Computed values

According to GFN1-xTB (tight binding), InGaP2 (P3m1, trigonal) (+3.6% shear deformation between [1-100] and [11-20]) has a strain energy Es of 3.198 meV atom⁻¹ and a shear stress component of 1.198 GPa.
According to DFT (PBE), Ba2TiSnO6 (Pmm2, orthorhombic) (ε_biax = +1% in the (001) plane) has a strain energy Es of 2.177 meV atom⁻¹ and an average in-plane stress (tensile positive) of 2.670 GPa.
At the MACE-MPA-0 (machine-learned potential) level, PtNiGe2 (Pmc21) (+3.6% biaxial strain in the (001) plane) shows a strain energy Es of 14.79 meV atom⁻¹ and an average in-plane stress (tensile positive) of 4.001 GPa.
At the PET-OMat-S (machine-learned potential) level, an atomically thin sheet of BiCl3 (bismuth trichloride) (in-plane strain: +1.2%, biaxial) shows a strain energy Es of 0.928 meV atom⁻¹ and a mean normal membrane stress (tension positive) of 0.222 N/m.
According to DFT (PBEsol), ZnS (zinc(II) sulfide) (P63mc, hexagonal) (ε_biax = -2% in the (0001) plane) has a strain energy Es of 8.279 meV atom⁻¹ and an average in-plane stress (tensile positive) of -3.313 GPa.
According to MACE-MPA-0+D3(BJ) (machine-learned potential), ZrSiS (zirconium silicon sulfide) (P4/nmm, tetragonal) (ε_biax = -1.2% in the (001) plane) has a strain energy Es of 5.461 meV atom⁻¹ and an average in-plane stress (tensile positive) of -4.513 GPa.
According to DFT (PBE), Sn4Ge3 (C2/m, monoclinic) (ε_biax = +2.4% in the (010) plane) (remark: doubtful) has a strain energy Es of 2.664 meV atom⁻¹.
According to rigid-ion Morse (force field), ZrTiO4 (zirconium titanate) (Cm, monoclinic) (+0.8% strain applied along the [010] axis) has a strain energy Es of 0.684 meV atom⁻¹ and an applied uniaxial stress (σ > 0 for tension) of 2.058 GPa.
According to SevenNet-l3i5 (machine-learned potential), Cu3In2AlO6 (P-3m1, trigonal) (ε_biax = +1% in the (10-10) plane) has a strain energy Es of 2.186 meV atom⁻¹ and an average in-plane stress (tensile positive) of 2.714 GPa.
According to DFT (PBEsol), SnGe3Si2N8 (Pm) (+2.4% uniaxial strain along [100]) has a strain energy Es of 3.307 meV atom⁻¹ and an applied uniaxial stress (σ > 0 for tension) of 3.947 GPa.
At the DFT (PBEsol) level, MgZnO2 (P4/mmm, tetragonal) ((001) plane strained biaxially by +3%, remaining dimensions unchanged) shows a strain energy Es of 18.43 meV atom⁻¹ and an average in-plane stress (tensile positive) of 9.806 GPa.
At the DFT (PBEsol) level, HfZrO4 (P-4m2) (+1.5% biaxial strain in the (100) plane) shows a strain energy Es of 4.273 meV atom⁻¹ and an average in-plane stress (tensile positive) of 4.010 GPa.
At the PBE+D3(BJ) level, HfZr3S2Se6 (Pm, monoclinic) (-1.5% strain applied along the [010] axis) shows a strain energy Es of 2.002 meV atom⁻¹ and an applied uniaxial stress (σ > 0 for tension) of -1.787 GPa.
At the PET-OMAD-S+D3(BJ) (machine-learned potential) level, InGa2Sb3 (I-4m2) (+1.2% biaxial strain in the (100) plane) shows a strain energy Es of 2.514 meV atom⁻¹ and an average in-plane stress (tensile positive) of 1.128 GPa.
According to DFT (PBE), K2Te3 (potassium tritelluride) (Pnma, orthorhombic) ((001) plane strained biaxially by +2.25%, remaining dimensions unchanged) has a strain energy Es of 4.167 meV atom⁻¹ and an average in-plane stress (tensile positive) of 0.707 GPa.
According to PET-OMAD-S (machine-learned potential), In2Al2PAs3 (Cm, monoclinic) (-2.4% strain applied along the [010] axis) has a strain energy Es of 3.772 meV atom⁻¹ and an applied uniaxial stress (σ > 0 for tension) of -2.058 GPa.